{"compound": "loss of one H atom from adsorbed AlHBr₂ to the Mo(110) surface, leaving AlBr₂* and H*", "method": "rev-vdW-DF2", "remark": "this method puts whole depositions too far uphill", "reaction energy with each species adsorbed separately [eV]": -0.07}